| Crystal | Case | Theory | Remark | Result |
|---|---|---|---|---|
| NH2/NH-terminated amorphous Si3N4 (4.3 NH2/nm², 4.3 NH/nm²) | reaction N-H* + Mo(NMe2)4 → N-Mo(NMe2)3* + HNMe2 (Mo(NMe2)4 = tetrakis(dimethylamido)molybdenum), 1.16 nm² slab cell, gas phase at 10 Pa | transition-state theory on HSE06-D3(BJ)//r2SCAN+rVV10 | r2SCAN+rVV10 missed its lab check on sticking probabilities; its edge-sharing tetrahedra may be unusually reactive; one patch of a glass that a learned potential made; the slab has a lower form | log10 of the reactive uptake coefficient at 250 °C -5.0 |
| HCl adsorbed on zinc-blende ZnS(110), with one H2S for each top Zn, a third of them split into SH and H | molecular adsorbate, areal density 0.82 nm⁻² | RPBE-D3//r2SCAN+rVV10 | not checked against measurements; the surface is metastable, as it has a lower form; at best metastable, as a reacted form is lower in r2SCAN+rVV10 | E_ad (negative values indicate attraction to the surface) -0.38 eV |
| vacuum-separated ZrO2 (001) slab containing 6 cation planes and constructed from the non-centrosymmetric orthorhombic structure (space group Pca2_1) | polar c axis, Cl⁻ adsorption on the positive face and H⁺ adsorption on the negative face, 1 of each per 27 Å² surface cell | HSE06 on r2SCAN+rVV10 geometries | not checked against measurements | surface energy per unit area (mean of both faces, relative to the crystal and free HCl at 0 K) 1.1 J m-2; E_rel w.r.t. monoclinic P21/c bulk and HCl(g) at 0 K 354.4 meV per cation; parent-crystal ΔE vs. bulk monoclinic (P21/c) 62.7 meV per cation |
| a-InGaZnO (In:Ga:Zn = 1:3:2) | O atom (bonded to 2 In and 1 Ga at 1.82 to 2.10 Å), non-defective cell, melt-quench realization 1 | DFT (r2SCAN) | such values missed their lab check; a learned potential made the glass | ¹⁷O QCC (C_Q) 5.35 MHz; electric field gradient asymmetry parameter 0.17 |
| Sn–O bond cleavage in Sn(OH)3-OSn(OH)3 (a cluster model of SnO2) by OH⁻ in aqueous solution | 4 additional explicit water molecules, 1 M etchant, hydrolysis | ωB97M-V/C-PCM//B3LYP-D4 | this method missed its lab check; the change with temperature is unreliable; the metal has fewer neighbors than in many solids, so may react far more easily than its film; the metal may hold too few waters; ωB97M-V's barriers on metals are below measured ones; forms with a further bridge, which can be much lower, were left out | decadic logarithm of the Eyring–Polanyi rate per bond in s⁻¹ at 80 °C with etchant at 1 mol dm⁻³ 5.7 |
| clean GaN(10-10) | ordered monolayer of the thiol C12H26S (R-SH → RS* + H*, R = dodecyl, H* on a surface anion), Γ = 4.06 molecules nm⁻², 2/cell | optB88-vdW on rev-vdW-DF2 geometries | this kind of calculation missed its lab check; such changes were mostly too negative | surface-dipole contribution to the work function change on coating (vacuum-level step, no band bending) -0.86 eV |
| CH3CH* → CH2CH* + H* on N/Ti-terminated TiN(100) | - | harmonic transition-state theory on RPBE//rev-vdW-DF2 | - | log10 of the forward rate constant in s⁻¹ at 200 °C 2.2; log10 of the forward rate constant in s⁻¹ at 300 °C 4.1; log10 of the forward rate constant in s⁻¹ at 400 °C 5.5; 300 °C reverse rate constant per site at unit coverages, log10(k/s⁻¹) 2.8 |
| non-crystalline Al2O3 carrying 7.2 OH per nm² of surface | surface O atom (bonded to H and 2 Al; donating an H bond to O; 2.4 Å below the adsorbate-free surface's top heavy atom) beside adsorbed atomic O, surface coverage 0.90 nm⁻² | HSE06 ΔSCF on r2SCAN+rVV10 geometries | one small patch, and a learned potential made the glass; the surface is metastable, as it has a lower form; at best metastable, as a reacted form is lower; a bond of the surface opens | O 1s core-level binding energy (CLBE, from the surface's pre-adsorption vacuum level, aligned to one measured peak) 537.67 eV; O 1s core-level shift with respect to the substrate line 1.68 eV |
| the reaction Mo(NH3)(Cp)* → Mo(Cp)* + NH3* on Mo/N-terminated β-Mo2N(001) | - | RPBE//rev-vdW-DF2 | this method puts whole depositions too far uphill; the program warned about an electronic state | energy of reaction with all species adsorbed separately -0.98 eV |
| the aqueous half-reaction [CrF4(H2O)2]⁻ + e⁻ ⇌ [CrF4(H2O)]²⁻ + H2O | - | PBE0-D3(BJ)/SMD//B3LYP-D4 with 12 explicit outer waters | the method's mean absolute error on like measurements is 0.19 V | standard half-cell reduction potential versus SHE -0.93 V |
| tetragonal (P42/nmc) Hf0.5Zr0.5O2 with Se on 3.12% of the anion sites | σ = 0, single SQS configuration, Hf16Zr16O62Se2 | r2SCAN+rVV10 | the tetragonal cell is distorted, and is tetragonal only on average | mean Born dynamical charge of Hf 5.23 e; mean Born dynamical charge of Zr 5.36 e; mean Born dynamical charge of O -2.68 e; mean Born dynamical charge of Se -1.67 e |
| AlEt3 adsorbed on Si(100)-(2×1), with one H on each dimer atom | coverage 0.85 per nm², intact | ωB97M-V//r2SCAN+rVV10 | not checked against measurements; counts from the monomer, though the vapour can be largely dimers | E_ad (negative values indicate attraction to the surface) -0.78 eV |
| In_i in CDO (SiCOH), CH3/Si = 2/3 | q = +2 e, Fermi level in mid-gap, arithmetic mean over the global-minimum sites of the cells | DFT (r2SCAN) | not checked against measurements; the glass is a bond-switching model | solution energy relative to bulk In 4.48 eV; formation energy with μ_In set to the energy of an isolated In atom 2.08 eV |
| single niobium adatom on suspended monolayer MoSe2 (1H polytype) without defects | - | HSE06+rVV10 on r2SCAN+rVV10 geometries | the same calculation in r2SCAN+rVV10 missed its lab check; a lower state that displaces an atom of the sheet isn't counted | maximum binding energy over all sites, relative to the free atom (positive = bound) 3.47 eV |
| [Zr(H3SiO4)(OH)4(H2O)]- in aqueous media | distorted octahedral, singlet, ligand bound by 1 O, protonated at O ×3; ligand, in any protonation state: silicate | ωB97M-V/SMD//B3LYP-D4 with no outer waters | - | IAO partial charge of Zr 1.68 e; Σq_IAO over the H3SiO4 ligand -0.75 e; mean IAO partial charge on the OH ligands -0.52 e; aqua ligand charge (IAO) 0.16 e; partial charge on the most positive H atom from intrinsic atomic orbital analysis 0.430 e |
| N_Mo in MoSi2(10-11) (hexagonal, Si termination, site depth 2.4 Å) | N shifts off the site during geometry optimization | BEEF-vdW on rescaled rev-vdW-DF2 geometries | the same calculation in rev-vdW-DF2 missed its lab check on pure metals; metastable, as the impurity lies lower away from the site | substitutional impurity formation energy (μ_N set by gaseous NH3 minus 3/2 H2, μ_Mo by bulk solid Mo) 3.39 eV; energy of the impurity at this site relative to the same kind of site 4.6 Å deep (negative means more stable here) -1.29 eV |